| Compound | System | Functional | Remark | ¹⁷O QCC (C_Q) [MHz] |
|---|---|---|---|---|
| a-InGaZnO4 (cooling rate 270 K/ps) | O atom (bonded to 3 In and 1 Ga; 2.60 Å from the defect) at interstitial H (charge -1; as H on metal; nearest metals Ga at 1.7 Å, Ga at 1.8 Å, Ga at 2.5 Å, In at 2.8 Å and Ga at 3.2 Å) | LAK on r2SCAN geometries | such values missed their lab check; a learned potential made the glass; usually not the lowest form at this charge; includes a lasting rearrangement of the glass | -2.44 |